Computed values

DD-RSH-CAM with spin-orbit coupling predicts that rhombohedral BiInO3 (space group R3c, No. 161) has a calculated band-gap energy of 4.50 eV. the Boltzmann equation for a metal (on r2SCAN's electron-phonon coupling, with PBEsol's spin-orbit correction) gives tetragonal HfPd8 (space group I4/mmm, No. 139) an electron mean free path λ at 300 K (r2SCAN, with any SOC correction) of 14.4 nm, a resistivity due to phonon scattering at 300 K, calculated with the r2SCAN functional and any correction for spin-orbit interaction of 9.71 uOhm cm, an electrical resistivity of a square nanowire 8 nm wide at 300 K (r2SCAN, with any SOC correction) of 22.2 uOhm cm, an electron transport relaxation time τtr at 300 K (Drude model, r2SCAN, incl. any SOC correction) of 21.0 fs, a maximum-to-minimum directional resistivity ratio of 1.08 and an electrical resistivity due to phonon scattering at 300 K along the least resistive direction of 9.48 uOhm cm. DFT (r2SCAN) gives FeCo2Si6 (space group I4/mmm) a K0 of 176 GPa. DFT (r2SCAN) gives LaMg5Sb9Se9S11 (space group P1) a net magnetic moment μ of 0.00 μB/atom. Boltzmann equation in r2SCAN gives YPtSbO6 (space group P312) (temperature: 300) an orientation-averaged phonon thermal conductivity at 300 K from r²SCAN Boltzmann transport calculations of 14.82 W m-1 K-1, a lowest principal lattice thermal conductivity at 300 K from the phonon Boltzmann equation with r2SCAN force constants of 9.71 W m-1 K-1, a r2SCAN Boltzmann-transport lattice thermal conductivity anisotropy (highest/lowest direction) at 300 K of 1.79, a ⟨Γ/ω⟩ (phonon BTE, r2SCAN, 300 K) of 0.67 % and a ratio of coherence conductivity κc to total lattice thermal conductivity κL at 300 K (BTE with the r2SCAN functional) of 0.82 %. DFT (r2SCAN) predicts that CuNbW2Te6 (space group Cmc21) has a K0 of 56 GPa. r2SCAN+rVV10 gives a monoclinic Li2In4AlAs3Se4(170) slab (space group C2, No. 5) an E_surf of 0.62 J m-2. DFT (r2SCAN) predicts that CaGa2Si2As2 (space group R-3m) has a mean atomic volume of 22.1 Å^3/atom. r2SCAN+rVV10 gives monoclinic GeS (space group C2/m, No. 12) an enthalpy of formation of -0.23 eV/atom. Experiment gives GeS (orthorhombic, Pnma) a formation enthalpy of -69 kJ/mol. r2SCAN+rVV10 gives a monoclinic IrTe3(11-1) slab (space group P2_1/c, No. 14) an E_surf of 0.67 J m-2. G₀W₀@r2SCAN (with r2SCAN's spin-orbit coupling added) gives monoclinic PbTi2GeW2O12 (space group Pc, No. 7) a calculated lowest direct G₀W₀ quasiparticle gap including SOC of 3.09 eV and a calculated energy difference between the lowest direct and fundamental quasiparticle gaps (G₀W₀ including spin–orbit coupling) of 0.00 eV. r2SCAN+U gives monoclinic MnPdPt2O6 (space group P2/m, No. 10) a maximum local magnetic moment of 4.25 Bohr magnetons, a magnetization of 0.00 T and an E(lowest non-FM order) − E(FM) of -19 meV per magnetic atom.